Simulation summary

Compound & Space group & System & Method & Result & experiment \\
\hline
NbAg & #129 & - & r²SCAN & ρ_calc 9.29 g/cm³; E_compound − E_competing phases 258 meV per atom; cohesive energy (E_coh) 4.38 eV per atom; density of states at the Fermi energy 0.76 per eV per atom & - \\
PrClF2 & P-3m1 & - & r2SCAN+rVV10 & ρ_calc 4.92 g/cm³; E_compound − E_competing phases 8 meV per atom & - \\
CaPtMoO6 & P312 & - & r2SCAN+rVV10 & ρ_calc 6.18 g/cm³; E_compound − E_competing phases 162 meV per atom; cohesive energy (E_coh) 5.42 eV per atom & - \\
inverse spinel magnesium orthostannate & #74 & - & r²SCAN & ρ_calc 4.77 g/cm³; E_compound − E_competing phases 10 meV per atom; cohesive energy (E_coh) 5.07 eV per atom & Mg2SnO4 (Fd-3m): density = 4.74 g/cm³ \\
Y2IrGe & #11 & - & r²SCAN & ρ_calc 8.20 g/cm³; E_compound − E_competing phases 23 meV per atom; cohesive energy (E_coh) 5.75 eV per atom; density of states at the Fermi energy 0.71 per eV per atom & - \\
La4YON4 & C2/m & - & r2SCAN+rVV10 & ρ_calc 6.87 g/cm³; E_compound − E_competing phases 20 meV per atom; cohesive energy (E_coh) 6.35 eV per atom; density of states at the Fermi energy 0.18 per eV per atom & - \\
La5RuGe3 & Pnma & no spin & r²SCAN & ρ_calc 6.73 g/cm³; cohesive energy (E_coh) 4.98 eV per atom; density of states at the Fermi energy 0.369 per eV per atom & - \\
Cu6Te2Se & #164 & - & r²SCAN & ρ_calc 7.09 g/cm³; E_compound − E_competing phases 41 meV per atom; cohesive energy (E_coh) 3.44 eV per atom; density of states at the Fermi energy 0.12 per eV per atom & - \\
YIn2(BO3)3 & P-3c1 & - & r²SCAN & ρ_calc 5.01 g/cm³; E_compound − E_competing phases 8 meV per atom; cohesive energy (E_coh) 6.15 eV per atom & - \\
2H delafossite CuCoO2 & - & - & r2SCAN+U & ρ_calc 6.52 g/cm³; E_compound − E_competing phases -16 meV per atom & - \\
thallium arsenic selenide & #160 & - & r2SCAN+rVV10 & ρ_calc 7.38 g/cm³; E_compound − E_competing phases 88 meV per atom; cohesive energy (E_coh) 2.89 eV per atom & density = 7.83 g/cm³ \\
InAl2N3 & #136 & - & r²SCAN & ρ_calc 4.71 g/cm³; E_compound − E_competing phases 59 meV per atom; cohesive energy (E_coh) 5.06 eV per atom & - \\
ThTaN3 & #31 & - & PBEsol & ρ_calc 11.72 g/cm³; E_compound − E_competing phases -188 meV per atom & - \\
MoIr5Pt3 & #132 & - & r²SCAN & ρ_calc 20.67 g/cm³; E_compound − E_competing phases 10 meV per atom; cohesive energy (E_coh) 6.64 eV per atom; density of states at the Fermi energy 0.68 per eV per atom & - \\
Li2PbGeS4 & I-42m & - & r²SCAN & ρ_calc 4.18 g/cm³; E_compound − E_competing phases -14 meV per atom; cohesive energy (E_coh) 3.66 eV per atom & density = 4.244 g/cm³ (tetragonal, 173 K, calculated from X-ray cell) \\
Mo4Ni6Ge2C & #6 & spin-paired calculation & r²SCAN & ρ_calc 9.41 g/cm³; cohesive energy (E_coh) 5.11 eV per atom; density of states at the Fermi energy 0.806 per eV per atom & - \\
NiBi3 & Pnma & - & r²SCAN & ρ_calc 10.31 g/cm³; E_compound − E_competing phases 26 meV per atom; cohesive energy (E_coh) 2.85 eV per atom; density of states at the Fermi energy 0.58 per eV per atom & density = 10.9 g/cm³ (single crystal, X-ray density, X-ray diffraction) \\
half-Heusler MgCuBi & #216 & - & r²SCAN & ρ_calc 7.66 g/cm³; cohesive energy (E_coh) 2.78 eV per atom; density of states at the Fermi energy 0.15 per eV per atom & - \\
Zr3Ti2Si3 & #193 & - & r²SCAN & ρ_calc 5.37 g/cm³; E_compound − E_competing phases -4 meV per atom; cohesive energy (E_coh) 5.95 eV per atom; density of states at the Fermi energy 0.40 per eV per atom & - \\
Nb2CoSi2 & C2/m & - & r²SCAN & ρ_calc 7.06 g/cm³; E_compound − E_competing phases 19 meV per atom; cohesive energy (E_coh) 6.05 eV per atom; density of states at the Fermi energy 0.30 per eV per atom & - \\
Y2FeSbO7 & #74 & - & r2SCAN+U & ρ_calc 5.79 g/cm³; E_compound − E_competing phases -2 meV per atom & Y2FeSbO7 (pyrochlore, Fd-3m): density = 5.811 g/cm³ (powder, calculated from X-ray cell) \\
PaFe4B & #191 & - & r²SCAN & ρ_calc 9.89 g/cm³; E_compound − E_competing phases 59 meV per atom; cohesive energy (E_coh) 5.32 eV per atom; density of states at the Fermi energy 0.90 per eV per atom & - \\
VMoC2 & R-3m & - & r²SCAN & ρ_calc 7.36 g/cm³; E_compound − E_competing phases 183 meV per atom; cohesive energy (E_coh) 6.57 eV per atom; density of states at the Fermi energy 0.55 per eV per atom & - \\
Zr5W3Re4Si6 & #38 & - & r²SCAN & ρ_calc 11.17 g/cm³; E_compound − E_competing phases 43 meV per atom; cohesive energy (E_coh) 6.80 eV per atom; density of states at the Fermi energy 0.25 per eV per atom & - \\